Compound & Space group & System & Functional & Remark & Result \\
\hline
atomic H adsorbed on Si-terminated tetragonal WSi2(112) precovered with 4.0 N(CH3)2 per nm² & - & 1.24 nm² cell & rev-vdW-DF2 & this method missed its lab check on clean surfaces & reaction energy of formation from gaseous H$_{2}$ -0.47 eV; adsorption energy relative to that on the clean surface (positive = destabilized) 0.10 eV \\
surface reaction cyclo[CH$_{2}$CH$_{2}$CH$_{2}$CHCH]* -> cyclo[CH$_{2}$CH$_{2}$CHCHCH]* + H* on the (110) face of D0₂₃ ZrAl$_{3}$, Al-terminated & - & - & harmonic transition-state theory on RPBE//rev-vdW-DF2 & - & log₁₀ of the forward rate constant k$_{f}$ (s⁻¹) at 200 °C 1.2; log₁₀ of the forward rate constant k$_{f}$ (s⁻¹) at 300 °C 3.2; log₁₀ of the forward rate constant k$_{f}$ (s⁻¹) at 400 °C 4.7; 300 °C reverse rate constant per site at unit coverages, log10(k/s⁻¹) 3.8; log10 of the reactive uptake coefficient per gas-surface collision at T = 300 °C -12.9 \\
borosilicate glass with an atomic ratio B:Si = 4:15 (modeled as Si$_{30}$B$_{8}$O$_{72}$) & - & reaction Si-O + HCl → Si-Cl + H-O of one molecule with one Si-O bond, scission of a representative 1.62 Å bond, with 4 O around the attacked silicon and 2 Si subtending 130° at the leaving oxygen & transition-state theory on r2SCAN+rVV10 & not checked against measurements; the glass is a bond-switching model; the highest of 2 saddles; rough, as the saddle's unstable mode wasn't resolved; no tunnelling or back reaction & log₁₀ A (pre-exponential factor A in s⁻¹, with zero-point correction, 25 °C) 10.9; log10 of the rate constant in s⁻¹ from the pre-reaction complex at 400 °C 4.7; log₁₀ of the pseudo-first-order rate constant per bond in s⁻¹, in equilibrium with gas at 1 bar and 400 °C -7.5; log₁₀ A (pre-exponential factor A in s⁻¹, with zero-point correction, 400 °C) 11.4; log10 of the rate constant in s⁻¹ from the pre-reaction complex at 900 °C 7.7; log₁₀ of the pseudo-first-order rate constant per bond in s⁻¹, in equilibrium with gas at 1 bar and 900 °C -2.2 \\
amorphous gallium zinc oxide with an atomic Ga:Zn ratio of 1:1 & - & Ga atom (bonded to 5 O; to 4 O without the defect; 3.56 Å from the defect) at interstitial H (charge -1; as H on metal; nearest metals Zn at 1.6 Å, Zn at 1.7 Å, Ga at 2.8 Å, Ga at 3.3 Å and Zn at 3.4 Å) & HSE06 on r2SCAN geometries & such values missed their lab check; a learned potential made the glass; usually not the lowest form at this charge; includes a lasting rearrangement of the glass & ⁷¹Ga quadrupole coupling C_Q (eQV_zz/h) -10.4 MHz \\
individual ruthenium adatom on a two-monolayer pseudomorphic titanium film on Ta(110) & - & - & transition-state theory on PBEsol & not checked against measurements; the added element's arrangement is assumed; the prefactor is assumed, and may be tenfold off & atomic exchange rate per path, adatom with surface atom, at 25 °C 0.0064 s⁻¹; atomic exchange rate per path, adatom with surface atom, at 100 °C 5.8 s⁻¹; atomic exchange rate per path, adatom with surface atom, at 250 °C 14000 s⁻¹; atomic exchange rate per path, adatom with surface atom, at 400 °C 1e+06 s⁻¹ \\
In on Si's site with added H near the interface of HfO2 on Si(001) & - & 3.0 Å into the Si from interface 1, the upper (001) face of Si against HfO2 & HSE06 & one site in one model; its depth differs with its charge; this method missed its lab check & Fermi-contact term A$_{iso}$ for Si-29, atom of highest spin density, q = +1 -25.0 MHz \\
Co-doped Σ3 (112)[1$\bar{1}$0] symmetric tilt grain boundary of fcc Rh & - & A = 0.71 nm² per solute & r²SCAN & only its sign was checked against measurements & Rice-Wang ΔW$_{sep}$ per solute, most favorable free-surface site on either side of the fracture (< 0 embrittling) -0.16 eV; work of separation with solute minus that without, per area (solute at the most stable site of either fracture surface) -0.04 J/m2 \\
reaction Ru(CO)$_{3}$(PH$_{3}$)(g) → Ru(CO)$_{2}$(PH$_{3}$)(g) + CO(g) & - & - & CCSD(T)//ωB97X-D3(BJ) & not checked against measurements; some of this molecule's thresholds have a large triples correction & BDE at 0 K 1.74 eV \\
amorphous phase of HfAl$_{2}$O$_{5}$ & - & reaction Hf-O + H2 → Hf-H + H-O of one molecule with one Hf-O bond, low-product bond of 2.07 Å, the attacked Hf in 7-fold O coordination, the leaving O linked to 2 Al and 1 Hf at 103° and 104° to the bond & rev-vdW-DF2 on r2SCAN+rVV10 geometries & the same calculation in r2SCAN+rVV10 missed its lab check on reaction energies; a learned potential made the glass; other bonds change too; the search is unsure in glasses with a metal; the attacked bond doesn't fully break & net reaction energy E$_{rxn}$ (reference: molecule in vacuum and empty glass matrix, negative values favorable) 0.74 eV \\
Re at an Ta site in a-Ta$_{40}$W$_{35}$Si$_{25}$ & - & averaged over sites & r²SCAN & a learned potential made the glass & QTAIM charge of Re -0.71 e; QTAIM atomic volume of Re 18.4 Å³; on-site magnetic moment of Re 0 μ_B; shortest Re–X distance (X = any atom) 2.46 angstrom \\
hexagonal ruthenium & P6$_{3}$/mmc & B-C interstitial pair, 96-site supercell, B–C distance 2.74 Å, 2 shared host neighbors, B coordinated by 6 Ru and C by 6 Ru & r²SCAN & not checked against measurements; may not be converged with the cell's size & binding energy (positive for attraction) -0.232 eV \\
wurtzite aluminum nitride & - & Hf atom occupying an Al lattice site (HfAl), charge 0, spin 1/2, about Cs symmetry, nucleus: Al with 4 N at 1.87 to 1.90 Å, 5.27 Å from the atom with the most spin & HSE06 & - & aluminum-27 nuclear quadrupole coupling eQV_zz/h 2.19 MHz; EFG asymmetry (V$_{xx}$ − V$_{yy}$)/V$_{zz}$ 0.10; ∫(ρ↑ − ρ↓) dV over the atom's Voronoi cell 0.007 electrons; atomic s spin population ρ$_{s}$ (PAW sphere) 0.002 electrons; integrated p spin density inside the atomic PAW sphere 0.002 electrons; d-orbital spin population in the atom's PAW sphere 0.001 electrons \\